{"formula": "InSc2O(10-10)", "sg": "P63/mmc", "xc": "DFT (r2SCAN)", "electron work function [eV]": 3.42}
{"formula": "lacunar spinel Ta4GaSe8(100)", "xc": "DFT (r2SCAN)", "electron work function [eV]": 4.68}
{"formula": "Pd7Mo(112)", "sg": "I4/mmm", "xc": "DFT (r2SCAN)", "electron work function [eV]": 4.78}
{"formula": "Al4Nb2Y(301)", "sg": "I4/mmm", "xc": "DFT (r2SCAN)", "electron work function [eV]": 3.83}
{"formula": "ErNi2Si2", "sg": "I4/mmm", "case": "(103) surface, no spin", "xc": "DFT (r2SCAN)", "electron work function [eV]": 4.23}
{"formula": "Sc6Se5(131)", "sg": "C2/m", "xc": "DFT (r2SCAN)", "electron work function [eV]": 3.11}
{"formula": "Bi2TcSc6(10-10)", "sg": "P-62m", "xc": "DFT (r2SCAN)", "electron work function [eV]": 3.18}
{"formula": "AlMoSi(2-1-12)", "sg": "P3212", "xc": "DFT (r2SCAN)", "electron work function [eV]": 4.58}
{"formula": "Mn3Al2B2", "sg": "P2/m", "case": "(101) surface", "xc": "DFT (r2SCAN)", "electron work function [eV]": 4.89}
{"formula": "ordered ScMg0.5Hg0.5(110)", "sg": "Fm-3m", "xc": "r²SCAN+rVV10", "electron work function [eV]": 4.00}
{"formula": "Cr5SiB2(001)", "sg": "I4/mcm", "xc": "DFT (r2SCAN)", "electron work function [eV]": 4.69}
{"formula": "Ti3Si(110)", "sg": "P42/n", "xc": "DFT-PBEsol", "electron work function [eV]": 3.77}
{"formula": "NiLa2P2(10-14)", "sg": "P63/mmc", "case": "without spin polarization", "xc": "DFT-PBEsol", "electron work function [eV]": 3.28}
{"formula": "Hf4N3(10-17)", "sg": "R-3m", "xc": "DFT (r2SCAN)", "electron work function [eV]": 2.97}
{"formula": "yttrium dialuminide(311)", "sg": "Fd-3m", "xc": "DFT (r2SCAN)", "electron work function [eV]": 3.61}
{"formula": "AlV2B6(10-11)", "sg": "P6/mmm", "xc": "DFT (r2SCAN)", "electron work function [eV]": 4.70}